| formula | space group | method | remark | total-energy difference E − E_P21/c [meV atom⁻¹] |
|---|---|---|---|---|
| anatase HfO2 | - | PBEsol | - | 39.19 |
| tetragonal WO3 | P4/nmm, #129 | PBE | doubtful: it includes the strain energy of another functional's geometry | 0.69 |
| tetragonal ZrSe2 | P4_2/nmc, #137 | rVV10 | - | 158.8 |
| cubic ZrO2 | Fm-3m, #225 | PBE | doubtful: it includes the strain energy of another functional's geometry | 66.35 |
| hexagonal Ca2GeO4 | P6_3mc, #186 | LAK | doubtful: it includes the strain energy of another functional's geometry | 306.1 |
| beta-Bi2O3 | - | PBEsol | - | 30.24 |
| orthorhombic HfZrO4 | Cmmm, #65 | SevenNet-l3i5 (machine-learned potential) | - | 0.20 |
| rutile (TiO2) | - | PBE | - | -32.40 |